Calculated properties

At the HSE06 level, K₈MgSc₆GeS₁₆ [P2/m, No. 10] shows a magnetic moment per atom of 0.00 μB/atom.
At the r2SCAN+rVV10 level, Sb₂B₄O₈(C₂O₄) [C2/c, No. 15] shows a ρ of 3.27 g/cm3, a formation energy ΔEcp relative to the most competing phases of 97 meV/atom and a cohesive energy per atom of 5.91 eV atom⁻¹.